First-principles data

Formula, Case, Method, Diagonal element of the isotropic on-site force-constant matrix of Fe [eV/Å²]
MgO, "iron interstitial defect, charge +3, 5 unpaired electrons", HSE06, 33.7